DFT results

compound & symmetry & case & functional & remark & result \\
\hline
WC & P-6m2 & interstitial Pd & DFT (r2SCAN) & - & Bader charge on Pd -0.59 e; Pd magnetic moment 0 μ_B; defect relaxation volume 21.7 Å^3; nearest Pd–C separation 1.93 Å; nearest Pd–W separation 2.40 Å \\
interstitial Pd in amorphous Ti$_{47}$N$_{33}$O$_{20}$ & - & initially placed in the largest voids and relaxed, averaged over sites & DFT (r2SCAN) & a learned potential made the glass & Q$_{B}$(Pd), relaxed site -0.57 e; Bader volume of Pd at its equilibrium site 19.9 Å^3; magnetic moment of Pd at rest (not at a saddle point) 0 μ_B; equilibrium distance between Pd and the closest atom 2.26 Å \\